At the r2SCAN level, an O atom (bonded to 3 Ga; 2.65 Å from the defect) at an O vacancy (charge +2; the missing O was bonded to 2 Ga and 1 Zn; nearest metals Zn at 1.6 Å, Ga at 2.3 Å, Ga at 2.3 Å, Ga at 2.6 Å and Ga at 3.2 Å) in InGaZnO₄ with an amorphous structure (remark: not checked against measurements; a learned potential made the glass; without the cell's charged background, about 0.2 eV higher per unit of positive charge; with the core hole its sign may differ) shows an initial-state O 1s core-level binding energy shift relative to the O average in the defect-free film of 0.59 eV and an O 1s BE shift (initial state only, same atom, defective minus pristine) of 0.09 eV. According to r²SCAN+rVV10, the reaction O-GaEt2* → O-GaHEt* + CH2=CH2 (β-hydride elimination; following O-H* + GaEt3 → O-GaEt2* + C2H6; the grafted Ga is bonded to one O and one OH of the surface) on silanol-terminated SiO₂(101) in the α-cristobalite structure, α_OH = 4.9 OH/nm² (single silanols only) (lateral cell area of 1.63 nm²) (remark: not checked against measurements) has a reaction barrier of 2.03 eV and a reverse barrier height with respect to the products in their adsorbed state of 0.69 eV. According to r²SCAN + a Boltzmann size-effect model, L21 Cu₂TiAl (single-crystalline, (111) top surface, I ∥ [10-1], specularity parameter p = 0 at all surfaces) (remark: not checked against measurements; its bulk resistivity comes from a calculation that missed its lab check) has a resistivity of a 5 nm wide square wire at 295 K of 40.9 uOhm cm, a resistivity of a 10 nm wide square wire at 295 K of 27.5 uOhm cm and a resistivity of a 20 nm wide square wire at 295 K of 21.0 uOhm cm. At the rev-vdW-DF2 level, the cyclo[CH(O)CHCHCHCH] surface species on iridium (211) (remark: this method missed its lab check) shows a formation energy relative to H₂O(g), CH₄(g) and H₂(g) of 3.83 eV. According to PBEsol, aluminum- and chlorine-doped TiO₂ anatase (2 Al in place of titanium and 2 Cl in place of oxygen in 8 formula units) (most stable ordering identified (P-1), optimized at zero stress, undistorted anatase axes labeled so that a ≤ b, single-domain state at 0 K and fixed strain) (remark: the same calculation in r2SCAN+rVV10 missed its lab check) has a large-signal ε_r (E ∥ b, ±1 MV/cm) of 20.6, a P(1 MV/cm) − P(0) along b of 1.74 μC cm⁻² and an energy-storage density W at E = 1 MV/cm (E ∥ b) of 0.86 J/cm³. According to r²SCAN ΔSCF on r²SCAN+rVV10 geometries, a surface Hf atom (bonded to 6 O, and to O and C of the adsorbate; 1.6 Å below the adsorbate-free surface's top heavy atom) beside intact adsorbed CO2 on hydroxylated (-111) surface of monoclinic HfO₂ with 2.3 terminal and 2.3 bridging OH groups per nm² (surface coverage 0.76 nm⁻²) (remark: its lab check passed, but had no case like this; at best metastable, as a reacted form is lower; less sure for a transition metal in a compound) has a Hf 4f7/2 core-level shift with respect to the substrate line of 0.34 eV, an initial-state Hf 4f7/2 chemical shift referenced to the substrate signal of 0.19 eV and a Hf 4f7/2 core-level shift from the substrate line (final-state part only) of 0.15 eV. According to LAK + Boltzmann transport with a constant mean free path, orthorhombic SrNiIn₄ [Cmcm, no. 63] (r2SCAN-relaxed structure, a < c < b) (remark: the same calculation in r2SCAN missed its lab check) has a Hall carrier density at 295 K from the absolute value of the average Hall coefficient of 9.14 ×10²² cm⁻³ and a μ_H(295 K) per nm of mean free path of 0.406 cm² V⁻¹ s⁻¹. According to r2SCAN, interstitial hydrogen close to the interface between Al₂O₃ and Al₀.₂₅Ga₀.₇₅N(0001) (1.4 Å into the amorphous Al2O3 from interface 1, the Ga face, (0001), of Al0.25Ga0.75N against Al2O3, bonded to 1 H at charge +1, bonded to 1 Al + 1 Ga at charge -1) (remark: one site in one model; the defect moves or rebonds away from this site; its depth differs with its charge; the same calculation in HSE06 missed its lab check) has a (+1/-1) charge transition level above the VBM of Al₀.₂₅Ga₀.₇₅N of 2.31 eV. According to ωB97M-V//r²SCAN+rVV10, the reaction SiCl4(g) + H* → SiCl3* + HCl(g) (exchange with a surface group; the two bonds swap partners) at a surface Si atom that is rebonded to a step on H-covered Si(001)-2×1 with rebonded SB steps (4.73 nm² cell) (remark: not checked against measurements; a lower path may exist) has an activation energy with respect to the adsorbed reactant of 2.22 eV, a ΔE‡ measured from the infinitely separated reactants of 1.75 eV, a reverse barrier height with respect to the products in their adsorbed state of 1.71 eV and an energetic span of the reaction path, desorption included (largest rise from any state to a later one) of 2.22 eV. At the r²SCAN on r²SCAN+rVV10 geometries level, a C atom (in C3H9Si; bonded to 3 H and Si; one of 3 alike) of the adsorbed product of the step SiMe3(NMe2) → SiMe3* + NMe2* on clean GaAs(110) slab (surface coverage 0.74 nm⁻²) (remark: the product may have lower forms) shows a Bader atomic charge q(C) in the electronic ground state of -0.79 e, a Bader charge on core-ionised C, counting the hole's positive charge of -1.40 e, a screening electrons gained by the adsorbate with the core hole (Bader count, which overstates charge transfer) of 0.31 and a range of initial-state C 1s core-level shifts among like atoms (max − min) of 0.16 eV. According to PBE0-D3(BJ)//ωB97X-D3(BJ), the gas-phase dissociative electron attachment e⁻ + SiCl2(OSiMe3) → SiCl(OSiMe3) + Cl⁻ (remark: not checked against measurements) has a thermochemical threshold E_th(0 K) of -0.57 eV. According to ωB97M-V/SMD//B3LYP-D4 with no outer waters, [Ni(C₃H₅O₃)(H₂O)₄]+ in aqueous media (octahedral, triplet, ligand bound by 1 alcohol OH and 1 carboxyl O, protonated at coordinated alcohol O; ligand, in any protonation state: L-lactate) has a Wiberg bond index (WBI) for Ni–O(carboxyl) of 0.21, a Wiberg bond order from Ni to the ligand's alcohol OH of 0.16 and a WBI for the Ni–O_water bond of 0.16. According to r²SCAN+rVV10, one N2 molecule in amorphous-phase Al₂SiO₅ (guest stationary in the most stable position of one cell, its centre 2.48 Å from the nearest atom of the empty glass, nearest guest–host pair N–O at 2.48 Å) (remark: a learned potential made the glass) has a harmonic vibrational frequency of the guest's highest mode with the glass atoms frozen of 2460 cm⁻¹, a 2nd highest harmonic vibrational wavenumber of the guest in the rigid glass of 320 cm⁻¹, a harmonic wavenumber ν̃ of the 3rd highest guest mode in a rigid glass matrix of 280 cm⁻¹, a 4th highest guest harmonic frequency in the frozen-host approximation of 210 cm⁻¹, a 5th highest guest harmonic frequency in the frozen-host approximation of 180 cm⁻¹ and a 6th highest guest harmonic frequency in the frozen-host approximation of 100 cm⁻¹. According to DD-RSH-CAM, the point defect Hf(Y) in rhombohedral yttrium oxyfluoride [R-3m, no. 166] (remark: spin-orbit coupling matters here, and is left out; less sure for a partly filled d or f shell; a charge may not be stable; the host's gap may be too wide; this method missed its lab check) has a donor level (0/+1) above E_v of 7.15 eV and a donor level (0/+1) below E_c of 1.37 eV. At the optB88-vdW//rev-vdW-DF2 level, the reaction Rh(CH2CHCHCH2)(Cp)* + O* → Rh(CH2CHCHCH2)* + cyclo[CH(O)CHCHCHCH]* on Rh(111) (remark: the same calculation in rev-vdW-DF2 missed its lab check; a lower path, on which other bonds change too, may exist; only an estimate, as no saddle converged) shows a barrier height from the separately adsorbed reactants of 1.50 eV. At the HSE06 + Boltzmann transport with a constant mean free path level, orthorhombic LiIrB [Fddd, no. 70] (structure optimized with r2SCAN, axes chosen so that c > b > a) (remark: not checked against measurements) shows a three-axis-averaged transverse orbital Δρ/ρ(0) at Bℓ = 100 T nm (ℓ the mean free path) of 1.5 %, a three-axis-averaged transverse orbital Δρ/ρ(0) at Bℓ = 1000 T nm (ℓ the mean free path) of 67 %, a longitudinal orbital MR (three-axis average, field × mean free path = 100 T nm) of 0.52 % and a longitudinal orbital MR (three-axis average, field × mean free path = 1000 T nm) of 9.1 %.